Q: What does r2SCAN give for Si25C23 [No. 156]?
A: The mass per unit volume is 3.17 g/cm^3, the decomposition energy ΔE_d (compound minus competing phases) is 91 meV/atom and the E_coh is 6.28 eV atom⁻¹.

Q: What does r2SCAN give for C in an interstitial position (C_{i}) in Mg-Ru-Pt compound Mg4Ru3Pt9 [No. 221]?
A: The binding energy of a single interstitial C atom is 0.48 eV, the relaxation volume of one C interstitial is 4.9 Å^3 and the total magnetic moment of the cell with one extra C atom relative to the pristine cell is 5.18 μ_B.

Task: estimate the r2SCAN result for M'-fergusonite HoTaO4.
Answer: formation energy per atom -3.6 eV atom⁻¹

Task: estimate the r2SCAN+rVV10 result for the TaOBr3(30-2) surface [No. 12].
Answer: surface energy 0.1 J m⁻²

Task: estimate the an optimally tuned hybrid (PBE-based) result for AlAsSe3 [No. 12].
Answer: optimally tuned α_SR 34.7 % and quadratic spread of the Wannier function used to tune the functional 2.28 Å²

Task: estimate the r2SCAN result for the (01-11) surface of Ti2Fe3Zn [P-3m1].
Answer: vacuum work function 3.6 eV

Task: estimate the HSE06 result for PbSbF7 [P-1].
Answer: theoretical energy gap 5.6 eV

Task: estimate the r2SCAN+rVV10 result for the (112) surface of lanthanum cadmium antimonide LaCdSb2 [No. 129].
Answer: vacuum work function 3.8 eV

Q: What does r2SCAN+rVV10 give for NaGaGe2Se6 [Cc]?
A: The formation energy per atom is -0.6 eV atom⁻¹.

Task: estimate the r2SCAN+rVV10 result for a neutral S vacancy in Ca3Be2As2S2 [R-3m].
Answer: net moment change per monovacancy (ΔM_vac) 0.00 μ_B

Q: What does r2SCAN give for the (201) surface of barium hafnium niobium oxide Ba4Hf3Nb4O15 [No. 123]?
A: The surface energy is 1.5 J m⁻².

Task: estimate the r2SCAN result for the hafnium gold nitride Hf2Au4N [No. 164] (treated as non-magnetic).
Answer: mass per unit volume 16.08 g/cm^3, E_coh 5.13 eV atom⁻¹ and density of states at the Fermi level 0.399 per eV per atom